DFT results

When Pt at the Ge position (PtGe) in alpha-germanium(II) selenide is calculated with r²SCAN+rVV10 with HSE06 band edges, the zero phonon line (electron capture at charge -1) is 0.82 eV, the relaxation energy (electron capture at charge -1) is 0.15 eV, the mean phonon energy (electron capture at charge -1) is 15 meV, the lower bound on the Huang Rhys factor (electron capture at charge -1) is 9.7, the classical barrier to nonradiative capture (electron capture at charge -1) is 0.76 eV and the emission width at 300 K (electron capture at charge -1) is 0.21 eV.

We ran r²SCAN with HSE06 band edges on Ir at the Ga position (IrGa) in GaAl$_7$N$_8$ (Cm, monoclinic) (chemically ordered alloy) and found that its zero phonon line (electron capture at charge +1) is 2.86 eV, its relaxation energy (electron capture at charge +1) is 0.61 eV, its mean phonon energy (electron capture at charge +1) is 86 meV, its lower bound on the Huang Rhys factor (electron capture at charge +1) is 7.1, its classical barrier to nonradiative capture (electron capture at charge +1) is 2.08 eV and its emission width at 300 K (electron capture at charge +1) is 0.56 eV.